## Mn2Co4SiGe (space group P4/mmm)
MACE-MPA-0 (machine-learned potential) results
MnCo2Si–MnCo2Ge mixing energy (Fm-3m endmembers as reference): 1.090 meV atom⁻¹